compound & space group & case & method & remark & result \\
\hline
Au1 Cu2 Zn1 & - & film, in (110) orientation,, ~9 Å thick ({101} of the parent tetragonal lattice), outermost Au replaced by Cd & r²SCAN & doubtful & WF 4.5 eV \\
La5 Mg4 Sr1 & P4/mmm & substitutional Y on the La site (8-fold site), 1-in-20 replacement & r²SCAN & - & N(E) within ~0.4 eV of E_F 1.108 states/eV per atom \\
MgMoRh2 & P4/mmm & neutral Mg-on-Mo antisite, 32-atom cell & HSE06 & - & N(E) within ~0.4 eV of E_F 0.465 states/eV per atom \\
Ba3 Mn1 O9 Ti2 & P-3m1 & neutral Ti vacancy defect, 30 atoms per supercell & r²SCAN & - & mean outward displacement of first-shell atoms from the defect site 0.224 Å; largest displacement magnitude among host-lattice atoms 0.283 Å \\
Al3 Cu1 Y3 & P-1 & substitutional Si on the Al site (next to 2 Al), 1-in-12 replacement & PET-OMAD-S (machine-learned potential) & - & substitutional energy -1.2 eV \\
1T-niobium ditelluride & P-3m1 & ultrathin sheet, 4L & HISS & - & WF 4.8 eV \\
Ag7 Rh1 & Fm-3m & neutral Rh vacancy defect, Ag-rich case, periodic cell with 32 atoms & r²SCAN & - & formation energy E_f 1.1 eV \\
Br2 Li1 Rb1 & Immm & (100)-oriented surface, 4.3 Å thick film & HISS & - & electron affinity 1.5 eV \\
Se1 Te3 W2 & P21/m & ultrathin sheet, 2L & r2SCAN+rVV10 & - & ionization potential 4.7 eV \\
CdHgO2 & R-3m & (11-20) surface, 3.5 Å film & r²SCAN & - & electron affinity 4.2 eV \\
WP2 (tungsten diphosphide) & Cmc21 & substitutional Zn on the W site, 1-in-12 replacement & HSE06 & - & N(E) within ~0.4 eV of E_F 0.147 states/eV per atom \\
Bi1 In10 Sn4 & I4/m & (100)-oriented surface, 11.2 Å thick film & r2SCAN+SOC & doubtful & N(E) within ~0.2 eV of E_F 0.316 states/eV per atom \\